- Sr2CaO3 [P-3m1]: rigid-ion Morse (force field) volume 16 Å³/atom
- strontium copper antimonide SrCuSb [P6₃/mmc]: PET-OMat-S (machine-learned potential) volume 26 Å³/atom
- Ta₂Nb₂Se₃S₃ [Pm]: HISS+SOC volume 19 Å³/atom
- AgSnSiAs₃ [P1]: r2SCAN volume 25 Å³/atom